Simulation summary

Formula; Space group; Case; Theory; Remark; Result
BaAl2RuO6; R32, #155; -; MACE-MPA-0 (machine-learned potential); -; formation enthalpy -2.08 eV/atom
PtCu5Sn6; C2/m, #12; -; PBEsol; -; near-Fermi-level density of states (DOS, window half-width ≈ 0.4 eV) 0.336 states/eV per atom
ordered In0.4Ga0.4Al0.2Sb; C2221, #20; -; PET-OMAD-S (machine-learned potential); -; "arithmetic mean of the Voigt and Reuss shear moduli 23.18 GPa; Young's modulus E in the Hill approximation 59.16 GPa; highest Γ-point phonon frequency of the simulation cell 300.9 cm^-1; relative energy vs. C2 ordering 0.340 meV per atom; ν (Hill average) 0.276; hardness (Vickers, empirical estimate) 3.500 GPa"
ScGe2BiSe5; P3m1, #156; (0001)-plane biaxial strain: +1%; rev-vdW-DF2; -; "unit-cell parameter a 3.944 angstrom; c lattice constant 16.97 angstrom; crystal density 5.766 g/cm3; mean nearest-neighbour distance 2.703 angstrom; distance from bismuth to the closest atom in its first coordination shell 2.836 angstrom; largest Bi–ligand distance in the first coordination shell 3.156 angstrom"
ordered KNaSi0.25Ge0.75As2; C2, #5; (001)-plane biaxial strain: -2.4%; PBE0@PBE; -; theoretical E_gap 2.08 eV
FeIr3; Pm-3m; -; optB88-vdW; not the ground state; "near-Fermi-level density of states (DOS, window half-width ≈ 0.2 eV) 1.330 states/eV per atom; electron spin polarization in an energy window around E_F 29.74 %; arithmetic mean of the Voigt and Reuss shear moduli 154.8 GPa; Young's modulus E in the Hill approximation 390.1 GPa; elastic constant C11 426.4 GPa; elastic constant C12 193.2 GPa"
GeSiO4; P321; -; SCAN; -; V/N 16.7 Å³ per atom
ScPb2TaO6; P4/mmm, #123; initial space group P4/mmm; PBEsol; -; formation enthalpy -2.37 eV/atom